{"compound": "PdSnSb", "space_group": "P21/c", "method": "r2SCAN", "states at the Fermi level per eV per atom of its element (Pd 4d)": 0.11, "states at the Fermi level per eV per atom of its element (Sn 5s)": 0.045, "states at the Fermi level per eV per atom of its element (Sn 5p)": 0.16, "states at the Fermi level per eV per atom of its element (Sb 5s)": 0.035, "states at the Fermi level per eV per atom of its element (Sb 5p)": 0.21}
{"compound": "MoZnCsF6", "space_group": "Imma, #74", "method": "HSE06", "calculated band gap [eV]": 3.9}